According to LDA, rhombohedral Ge3Sc2Te6 (R3m, rhombohedral) (biaxial ε∥ = +2%, (0001) plane) has a DOS near EF (about ±0.4 eV) of 0.265 states/eV per atom, an E(ε) − E(0) of 5.844 meV per atom and a mean in-plane stress (negative in compression) of 1.685 GPa.

According to revPBE, trigonal CoPtRuSi6 (P-3m1, trigonal) (P-3m1 ordered phase, 0% dissimilar pairs) has a DOS near EF (about ±0.4 eV) of 0.314 states/eV per atom.

At the r2SCAN level, hexagonal Sb3Th5 (P6_3/mcm, hexagonal) (under 8 GPa) shows a DOS near EF (about ±0.4 eV) of 0.971 states/eV per atom.

At the AM05 level, ZrTi7N8 (C2/m) shows a DOS near EF (about ±0.4 eV) of 0.399 states/eV per atom.

At the PBEsol level, hexagonal Ge3Ti2V3 (P6_3/mcm, hexagonal) (at the lattice parameters of Hf3Ti2Ge3) shows a DOS near EF (about ±0.4 eV) of 1.010 states/eV per atom, a DOS spin polarization near EF of 16.90 % and a largest atomic spin magnetic moment of 0.929 μ_B.

According to LAK, ScTaInC (P-6m2) has a DOS near EF (about ±0.4 eV) of 0.279 states/eV per atom.

At the PBEsol level, cubic GaMo4Se8 (F-43m, cubic) (biaxial ε∥ = +1.6%, (001) plane) (remark: doubtful) shows a DOS near EF (about ±0.4 eV) of 0.376 states/eV per atom.

At the PBE+D3(BJ) level, Mo3ReS8 (Pmm2) (+1% uniaxial strain along [001], other dimensions held) (remark: doubtful: a control may not isolate what it is meant to, or may not be quite as described) shows a DOS near EF (about ±0.4 eV) of 0.241 states/eV per atom, an E(ε) − E(0) of 0.947 meV per atom and a uniaxial stress (+ tensile, − compressive) of 1.887 GPa.

According to PBEsol, AgInSnO4 (Pmc21) has a DOS near EF (about ±0.4 eV) of 0.042 states/eV per atom.

At the PBE+D3(BJ) level, trigonal Pt3SSe7Sn (P3m1, trigonal) shows a DOS near EF (about ±0.4 eV) of 0.212 states/eV per atom.

According to LDA, trigonal CrMoN2 (P-3m1, trigonal) (P-3m1 ordered phase, 62% dissimilar pairs) (remark: doubtful: the cells may differ in a second way, such as a distortion that only some of them made, so their differences needn't come from the stated change) has a DOS near EF (about ±0.4 eV) of 0.602 states/eV per atom and an E − E(Cc ordering) of -2.615 meV per atom.

At the PBEsol+SOC level, rhombohedral MoRu11 (R32, rhombohedral) shows a DOS near EF (about ±0.4 eV) of 0.897 states/eV per atom.